Simulation summary

According to PBEsol on HSE06 geometries, the C(Si)-Ge(Si) complex in beta-Si3N4 (space group P63/m, no. 176) (charge -1, spin 1/2, about C1 symmetry, nucleus: Ge with 4 N at 1.81 to 1.88 Å, part of the defect, 3.02 Å from the atom with the most spin) has a germanium-73 quadrupole coupling constant (QCC) of 14.5 MHz and a local spin population from Voronoi analysis of 0.053 electrons.
At the DD-PBE0 on HSE06 geometries level, the Ge(Si)-Cu(i) complex in α-quartz SiO2 (space group P3221, no. 154) (charge +2, spin 1/2, about C1 symmetry, nucleus: Ge with 4 O at 1.68 to 1.81 Å, part of the defect, 2.84 Å from the atom with the most spin) shows a germanium-73 quadrupole coupling constant (QCC) of -55.2 MHz and a local spin population from Voronoi analysis of 0.000 electrons.
At the PBEsol on HSE06 geometries level, Ge on Y's site next to interstitial O in cubic Y2O3 (space group Ia-3) (charge +2, spin 1/2, on the Y site with 6 O at a mean 2.28 Å, about C1 symmetry, nucleus: Ge with 5 O at 1.80 to 1.97 Å, part of the defect, 3.09 Å from the atom with the most spin) shows a germanium-73 quadrupole coupling constant (QCC) of -29.3 MHz and a local spin population from Voronoi analysis of -0.002 electrons.
According to PBEsol on HSE06 geometries, the C(Al)-Ge(Al) complex in alpha-Al2O3 (space group R-3c, no. 167) (charge -1, spin 1/2, about C3 symmetry, nucleus: Ge with 3 O at 1.89 Å and 1 C at 1.91 Å, part of the defect and with the most spin) (remark: this charge is never the stable one) has a germanium-73 quadrupole coupling constant (QCC) of 114 MHz and a local spin population from Voronoi analysis of 0.428 electrons.
According to HSE06, Be on Al's site next to Ge on Al's site in wurtzite AlN (space group P63mc) (charge +1, spin 1/2, about C1 symmetry, nucleus: Ge with 4 N at 1.87 to 1.88 Å, part of the defect, 3.75 Å from the atom with the most spin) (remark: the sign means little, as η is near 1) has a germanium-73 quadrupole coupling constant (QCC) of -10.5 MHz and a quadrupolar asymmetry parameter ηQ of 0.98.
At the HSE06 level, the F(O)-Hf(Ge) complex in quartz-type GeO2 (charge 0, spin 1/2, about C1 symmetry, nucleus: Ge with 3 O at 1.75 to 1.77 Å, with the most spin) (remark: this charge is never the stable one; the sign means little, as η is near 1) shows a germanium-73 quadrupole coupling constant (QCC) of 15.8 MHz and a quadrupolar asymmetry parameter ηQ of 0.92.